According to r²SCAN, NiGaV3Se8 (#160) has a u_rms,∥c(Ni, 298 K) of 0.100 Å, a u_rms of Ni perpendicular to c at 298 K of 0.096 Å, a u_rms,∥c(Ga, 298 K) of 0.090 Å, a u_rms of Ga perpendicular to c at 298 K of 0.085 Å, a u_rms,∥c(V, 298 K) of 0.103 Å and a u_rms of V perpendicular to c at 298 K of 0.086 Å.
At the r²SCAN+rVV10 level, AgBi2F12 (P-1) shows an Ag a-axis RMS displacement at 298 K of 0.131 Å, an rms displacement of Ag along the b axis at 298 K of 0.126 Å, a u_rms,∥c(Ag, 298 K) of 0.125 Å, a Bi a-axis RMS displacement at 298 K of 0.128 Å, an rms displacement of Bi along the b axis at 298 K of 0.126 Å and a u_rms,∥c(Bi, 298 K) of 0.117 Å.
At the r²SCAN level, BaBiBO4 (#11) shows a Ba a-axis RMS displacement at 298 K of 0.099 Å, an rms displacement of Ba along the b axis at 298 K of 0.090 Å, a u_rms,∥c(Ba, 298 K) of 0.095 Å, a Bi a-axis RMS displacement at 298 K of 0.096 Å, an rms displacement of Bi along the b axis at 298 K of 0.115 Å and a u_rms,∥c(Bi, 298 K) of 0.084 Å.
At the r²SCAN level, Nd2RhSi3 (#191) shows a u_rms,∥c(Nd, 298 K) of 0.073 Å, a u_rms of Nd perpendicular to c at 298 K of 0.078 Å, a u_rms,∥c(Rh, 298 K) of 0.097 Å, a u_rms of Rh perpendicular to c at 298 K of 0.065 Å, a u_rms,∥c(Si, 298 K) of 0.091 Å and a u_rms of Si perpendicular to c at 298 K of 0.068 Å.
According to r²SCAN, Li3Y(BO3)2 (P21/c) has a Li a-axis RMS displacement at 298 K of 0.108 Å, an rms displacement of Li along the b axis at 298 K of 0.106 Å, a u_rms,∥c(Li, 298 K) of 0.110 Å, an Y a-axis RMS displacement at 298 K of 0.068 Å, an rms displacement of Y along the b axis at 298 K of 0.078 Å and a u_rms,∥c(Y, 298 K) of 0.065 Å.
According to r²SCAN, BaHf(BO3)2 (#167) has a u_rms,∥c(O, 298 K) of 0.124 Å and a u_rms of O perpendicular to c at 298 K of 0.102 Å.
At the r²SCAN+rVV10 level, HfZr2S6 (C2/m) shows a Hf a-axis RMS displacement at 298 K of 0.109 Å, an rms displacement of Hf along the b axis at 298 K of 0.076 Å, a u_rms,∥c(Hf, 298 K) of 0.098 Å, a Zr a-axis RMS displacement at 298 K of 0.117 Å, an rms displacement of Zr along the b axis at 298 K of 0.076 Å and a u_rms,∥c(Zr, 298 K) of 0.106 Å.
According to r²SCAN, KLiHfF6 (#163) has a u_rms,∥c(F, 298 K) of 0.182 Å and a u_rms of F perpendicular to c at 298 K of 0.163 Å.
According to r²SCAN+rVV10, FeC6H2O4N2·2H2O (P-1) has an O a-axis RMS displacement at 298 K of 0.143 Å, an rms displacement of O along the b axis at 298 K of 0.129 Å, a u_rms,∥c(O, 298 K) of 0.125 Å, a N a-axis RMS displacement at 298 K of 0.125 Å, an rms displacement of N along the b axis at 298 K of 0.111 Å and a u_rms,∥c(N, 298 K) of 0.081 Å.
At the r²SCAN level, AuInO2 (R-3m) shows a u_rms,∥c(Au, 298 K) of 0.082 Å, a u_rms of Au perpendicular to c at 298 K of 0.103 Å, a u_rms,∥c(In, 298 K) of 0.104 Å, a u_rms of In perpendicular to c at 298 K of 0.068 Å, a u_rms,∥c(O, 298 K) of 0.086 Å and a u_rms of O perpendicular to c at 298 K of 0.086 Å.
According to r²SCAN, Ni2Si (Pnma) has a Ni a-axis RMS displacement at 298 K of 0.076 Å, an rms displacement of Ni along the b axis at 298 K of 0.073 Å, a u_rms,∥c(Ni, 298 K) of 0.072 Å, a Si a-axis RMS displacement at 298 K of 0.088 Å, an rms displacement of Si along the b axis at 298 K of 0.065 Å and a u_rms,∥c(Si, 298 K) of 0.072 Å.
According to r²SCAN+rVV10, PdSnSe3 (#12) has a Pd a-axis RMS displacement at 298 K of 0.136 Å, an rms displacement of Pd along the b axis at 298 K of 0.091 Å, a u_rms,∥c(Pd, 298 K) of 0.114 Å, a Sn a-axis RMS displacement at 298 K of 0.148 Å, an rms displacement of Sn along the b axis at 298 K of 0.100 Å and a u_rms,∥c(Sn, 298 K) of 0.128 Å.
According to r²SCAN, Nb4CoNi (#97) has a u_rms,∥c(Nb, 298 K) of 0.069 Å, a u_rms of Nb perpendicular to c at 298 K of 0.074 Å, a u_rms,∥c(Co, 298 K) of 0.059 Å, a u_rms of Co perpendicular to c at 298 K of 0.075 Å, a u_rms,∥c(Ni, 298 K) of 0.060 Å and a u_rms of Ni perpendicular to c at 298 K of 0.072 Å.
At the r²SCAN+U level, Sr3CuFe2O8 (#25) shows a Fe a-axis RMS displacement at 298 K of 0.057 Å, an rms displacement of Fe along the b axis at 298 K of 0.068 Å, a u_rms,∥c(Fe, 298 K) of 0.057 Å, an O a-axis RMS displacement at 298 K of 0.089 Å, an rms displacement of O along the b axis at 298 K of 0.094 Å and a u_rms,∥c(O, 298 K) of 0.114 Å.
According to r²SCAN+U, Co3MnO8 (#186) has a u_rms,∥c(Co, 298 K) of 0.057 Å, a u_rms of Co perpendicular to c at 298 K of 0.050 Å, a u_rms,∥c(Mn, 298 K) of 0.053 Å, a u_rms of Mn perpendicular to c at 298 K of 0.056 Å, a u_rms,∥c(O, 298 K) of 0.069 Å and a u_rms of O perpendicular to c at 298 K of 0.064 Å.
According to r²SCAN+U, NaV(SO4)2 (#12) has a S a-axis RMS displacement at 298 K of 0.088 Å, an rms displacement of S along the b axis at 298 K of 0.099 Å, a u_rms,∥c(S, 298 K) of 0.097 Å, an O a-axis RMS displacement at 298 K of 0.118 Å, an rms displacement of O along the b axis at 298 K of 0.130 Å and a u_rms,∥c(O, 298 K) of 0.121 Å.
At the r²SCAN+U level, KVOF3 (#62) shows a K a-axis RMS displacement at 298 K of 0.126 Å, an rms displacement of K along the b axis at 298 K of 0.119 Å, a u_rms,∥c(K, 298 K) of 0.141 Å, a V a-axis RMS displacement at 298 K of 0.100 Å, an rms displacement of V along the b axis at 298 K of 0.078 Å and a u_rms,∥c(V, 298 K) of 0.099 Å.
At the r²SCAN level, LiInS2 (#33) shows a Li a-axis RMS displacement at 298 K of 0.145 Å, an rms displacement of Li along the b axis at 298 K of 0.143 Å, a u_rms,∥c(Li, 298 K) of 0.148 Å, an In a-axis RMS displacement at 298 K of 0.111 Å, an rms displacement of In along the b axis at 298 K of 0.115 Å and a u_rms,∥c(In, 298 K) of 0.114 Å.
According to r²SCAN, Ca2WO5 (#5) has an O a-axis RMS displacement at 298 K of 0.095 Å, an rms displacement of O along the b axis at 298 K of 0.113 Å and a u_rms,∥c(O, 298 K) of 0.094 Å.
According to r²SCAN, Ba2Mg2B2TeO10 (#64) has an O a-axis RMS displacement at 298 K of 0.110 Å, an rms displacement of O along the b axis at 298 K of 0.088 Å and a u_rms,∥c(O, 298 K) of 0.075 Å.
At the r²SCAN+rVV10 level, CH4N3Rb (#62) shows a Rb a-axis RMS displacement at 298 K of 0.150 Å, an rms displacement of Rb along the b axis at 298 K of 0.147 Å, a u_rms,∥c(Rb, 298 K) of 0.143 Å, a C a-axis RMS displacement at 298 K of 0.121 Å, an rms displacement of C along the b axis at 298 K of 0.123 Å and a u_rms,∥c(C, 298 K) of 0.128 Å.
At the r²SCAN level, MgGa2GeO6 (#15) shows a Ge a-axis RMS displacement at 298 K of 0.070 Å, an rms displacement of Ge along the b axis at 298 K of 0.071 Å, a u_rms,∥c(Ge, 298 K) of 0.066 Å, an O a-axis RMS displacement at 298 K of 0.087 Å, an rms displacement of O along the b axis at 298 K of 0.087 Å and a u_rms,∥c(O, 298 K) of 0.084 Å.
According to r²SCAN+U+rVV10, molysite (FeCl3) (#148) has a u_rms,∥c(Fe, 298 K) of 0.139 Å, a u_rms of Fe perpendicular to c at 298 K of 0.116 Å, a u_rms,∥c(Cl, 298 K) of 0.140 Å and a u_rms of Cl perpendicular to c at 298 K of 0.132 Å.
According to r²SCAN, 2H-YCuO2 (P63/mmc) has a u_rms,∥c(Y, 298 K) of 0.107 Å, a u_rms of Y perpendicular to c at 298 K of 0.067 Å, a u_rms,∥c(Cu, 298 K) of 0.074 Å, a u_rms of Cu perpendicular to c at 298 K of 0.129 Å, a u_rms,∥c(O, 298 K) of 0.079 Å and a u_rms of O perpendicular to c at 298 K of 0.089 Å.
According to r²SCAN, Pd5AgP (P4/mmm) has a u_rms,∥c(Pd, 298 K) of 0.079 Å, a u_rms of Pd perpendicular to c at 298 K of 0.085 Å, a u_rms,∥c(Ag, 298 K) of 0.079 Å, a u_rms of Ag perpendicular to c at 298 K of 0.084 Å, a u_rms,∥c(P, 298 K) of 0.083 Å and a u_rms of P perpendicular to c at 298 K of 0.076 Å.
According to r²SCAN, FeB-type TiSi has a Ti a-axis RMS displacement at 298 K of 0.061 Å, an rms displacement of Ti along the b axis at 298 K of 0.062 Å, a u_rms,∥c(Ti, 298 K) of 0.059 Å, a Si a-axis RMS displacement at 298 K of 0.066 Å, an rms displacement of Si along the b axis at 298 K of 0.058 Å and a u_rms,∥c(Si, 298 K) of 0.063 Å.
According to r²SCAN, ZnP2S6 (C2/c) has a Zn a-axis RMS displacement at 298 K of 0.113 Å, an rms displacement of Zn along the b axis at 298 K of 0.128 Å, a u_rms,∥c(Zn, 298 K) of 0.136 Å, a P a-axis RMS displacement at 298 K of 0.095 Å, an rms displacement of P along the b axis at 298 K of 0.097 Å and a u_rms,∥c(P, 298 K) of 0.096 Å.
According to r²SCAN+rVV10, Cs3InO3 (P21/c) has an O a-axis RMS displacement at 298 K of 0.149 Å, an rms displacement of O along the b axis at 298 K of 0.159 Å and a u_rms,∥c(O, 298 K) of 0.150 Å.
According to r²SCAN, Ba2Ti4O9F2 (#12) has an O a-axis RMS displacement at 298 K of 0.081 Å, an rms displacement of O along the b axis at 298 K of 0.081 Å, a u_rms,∥c(O, 298 K) of 0.083 Å, a F a-axis RMS displacement at 298 K of 0.090 Å, an rms displacement of F along the b axis at 298 K of 0.093 Å and a u_rms,∥c(F, 298 K) of 0.088 Å.
At the r²SCAN+U level, FeP2O7 (#11) shows a Fe a-axis RMS displacement at 298 K of 0.090 Å, an rms displacement of Fe along the b axis at 298 K of 0.094 Å, a u_rms,∥c(Fe, 298 K) of 0.089 Å, a P a-axis RMS displacement at 298 K of 0.078 Å, an rms displacement of P along the b axis at 298 K of 0.094 Å and a u_rms,∥c(P, 298 K) of 0.081 Å.
At the r²SCAN level, BiNiIO6 (P-31c) shows a u_rms,∥c(O, 298 K) of 0.094 Å and a u_rms of O perpendicular to c at 298 K of 0.086 Å.
At the r²SCAN level, Ga2MoO4(SeO3)2 (#62) shows a Ga a-axis RMS displacement at 298 K of 0.083 Å, an rms displacement of Ga along the b axis at 298 K of 0.066 Å, a u_rms,∥c(Ga, 298 K) of 0.090 Å, a Mo a-axis RMS displacement at 298 K of 0.081 Å, an rms displacement of Mo along the b axis at 298 K of 0.092 Å and a u_rms,∥c(Mo, 298 K) of 0.083 Å.